Computed values

Compound & Space group & Case & Functional & Remark & Result & measured \\
\hline
ZnIn$_{2}$ & I4/mcm, tetragonal & +2.4% strain along [001], no Poisson relaxation & DFT (PBE) & - & electronic density of states near the Fermi level (within about 0.2 eV) 0.404 states/eV per atom; E(ε) − E(0) 2.082 meV/atom; longitudinal stress in uniaxial tension (+) or compression (−) 1.601 GPa & - \\
In2AsSb & P3m1 & +3% biaxial strain in the (0001) plane & SevenNet-l3i5 (machine-learned potential) & - & E(ε) − E(0) 12.72 meV/atom; ⟨σ$_{∥}$⟩ (tension positive) 1.996 GPa & - \\
tetragonal perovskite lead titanium oxide & - & - & DFT (PBEsol) & - & harmonic average of the effective mass of holes over crystal directions 0.582 m_0 & - \\
CaMgTe$_{2}$ & P3m1, trigonal & biaxially strained by +3.6% in the (0001) plane, cell otherwise fixed & PBE0@PBE & - & calculated E$_{gap}$ 3.45 eV & - \\
CdHgBe$_{2}$S$_{4}$ & P3m1, trigonal & - & r2SCAN meta-GGA & - & formation energy -0.72 eV per atom & - \\
SnPtS$_{2}$Se$_{2}$ & - & nanosheet, biaxial strain ε$_{∥}$ = +1.2% & HSEsol & doubtful: it includes the strain energy of another functional's geometry & E(ε) − E(0) 16.09 meV/atom & - \\
1T-HfSe2 & P-3m1 & +3% biaxial strain in the (0001) plane & PBE+D3(BJ) & without LO-TO splitting & highest Γ-point phonon frequency 204 cm⁻¹ & - \\
ScTiCo$_{4}$ & F-43m, cubic & lattice parameters set to ScZrCo$_{4}$ values & DFT (PBE) & doubtful & electronic density of states near the Fermi level (within about 0.2 eV) 1.254 states/eV per atom; degree of spin polarisation around E$_{F}$ -41.70 %; highest spin moment of any atom 0.892 μ_B & - \\
NbWS$_{3}$Te & P3m1, trigonal & - & PBE+D3(BJ) & - & ρ 7.114 g/cc; average nearest-neighbour interatomic distance 2.491 Å; lattice constant a 3.315 Å; c 12.28 Å; mean distance d$_{avg}$ of the 6 nearest atoms from the Nb site 2.467 Å & - \\
HfVO$_{4}$ & P2$_{1}$, monoclinic & +1% isotropic strain within the (010) plane & DFT (PBE) & - & magnetization M 0.17 μ_B/atom & - \\
W3MoSe4Te4 & Pmm2 & -1.5% biaxial strain in the (010) plane & PBE0@PBE & - & calculated E$_{gap}$ 1.72 eV & - \\
SrPbCd$_{4}$O$_{6}$ & Cmmm, orthorhombic & - & DFT (PBE) & - & formation energy -1.10 eV per atom & - \\
InGaAsSb & Pm & - & r²SCAN+rVV10 & - & calculated E$_{gap}$ 0.00 eV & - \\
Ge3Si3N8 & Pm & - & MS2 & - & calculated E$_{gap}$ 3.68 eV & - \\
InAlS$_{3}$ & P6$_{3}$/mmc, hexagonal & - & RPBE & - & calculated E$_{gap}$ 1.09 eV & - \\
ZrWC2 & P-6m2 & -2% biaxial strain in the (0001) plane & PET-OMat-S (machine-learned potential) & - & atomic volume 11.5 Å^3/atom & - \\
Na$_{2}$GaAlO$_{4}$ & Pc, monoclinic & - & SevenNet-0 (machine-learned potential) & - & incompressibility 75 GPa & - \\
W$_{2}$MoReS$_{8}$ & P3m1, trigonal & at a pressure of 4 GPa & PBE+D3(BJ) & - & electronic density of states near the Fermi level (within about 0.4 eV) 0.238 states/eV per atom & - \\
Al$_{3}$FeCo$_{2}$Ni$_{2}$ & I4mm, tetragonal & - & DFT (PBEsol) & - & calculated E$_{gap}$ 0.00 eV & - \\
AgLi$_{2}$Sb & Fm-3m, cubic & - & PBE+D4 & - & lowest zone-center optical phonon frequency (negative if imaginary) 71.42 cm⁻¹ & - \\
CoTiO$_{2}$Br$_{2}$ & - & nanosheet, uniaxial strain of -1% in the sheet plane, transverse to the shortest primitive vector & DFT-LDA & - & magnetization M 0.50 μ_B/atom & - \\
TiWO5 & Amm2 & +3.6% biaxial strain in the (001) plane, other dimensions held & DFT (PBEsol) & - & E(ε) − E(0) 55.10 meV/atom; ⟨σ$_{∥}$⟩ (tension positive) 17.66 GPa & - \\
La$_{2}$Ir$_{2}$I & P6$_{3}$/mmc, hexagonal & - & PET-OMat-S (machine-learned potential) & - & incompressibility 57 GPa & - \\
Pb$_{2}$ZrTiO$_{6}$ (lead zirconate titanate 50/50) & Pmm2, orthorhombic & - & DFT-LDA & doubtful & harmonic average of the effective mass of holes over crystal directions 0.556 m_0 & - \\
PtNiTe$_{2}$ & P-3m1, trigonal & +1.5% strain along [1-100], no Poisson relaxation & PET-OMat-S (machine-learned potential) & - & E(ε) − E(0) 1.957 meV/atom; longitudinal stress in uniaxial tension (+) or compression (−) 2.004 GPa & - \\
Bi$_{3}$SbSeTe$_{5}$ & Pm, monoclinic & -2.4% strain along [100], no Poisson relaxation & GFN1-xTB (tight binding) & - & E(ε) − E(0) 4.752 meV/atom; longitudinal stress in uniaxial tension (+) or compression (−) -2.250 GPa & - \\
In2AlP2Sb & I-4m2 & +1.5% biaxial strain in the (001) plane & DFT (PBE) & without LO-TO splitting & highest Γ-point phonon frequency 352 cm⁻¹ & - \\
InB$_{7}$N$_{8}$ & Imm2, orthorhombic & - & r²SCAN+D3(BJ) & - & electronic density of states near the Fermi level (within about 0.4 eV) 0.039 states/eV per atom & - \\
Rh2O3 & R-3c & +0.8% biaxial strain in the (0001) plane & HSE06@PBE & - & calculated smallest valence-to-conduction band gap at the same k-point 2.122 eV & unstrained Rh2O3 (III, Pbca): band gap = 1.2 eV \\
NaLi$_{2}$Sc$_{3}$N$_{3}$Cl$_{3}$ & Cm, monoclinic & - & PET-OMat-S (machine-learned potential) & - & atomic volume 15.3 Å^3/atom & - \\
In$_{2}$CrFe$_{3}$O$_{9}$ & Ama2, orthorhombic & - & PBE+U & - & magnetization M 0.13 μ_B/atom & - \\
TaNbFe4In2 & R-3m & +1.2% biaxial strain in the (0001) plane & TPSS & doubtful & electronic density of states near the Fermi level (within about 0.2 eV) 0.127 states/eV per atom & - \\